With DFT (PBEsol), we obtain for ordered In<sub>0.5</sub>Ga<sub>0.5</sub>VO<sub>4</sub> (C2/m, #12) an atomic volume of 12.5 Å³/atom.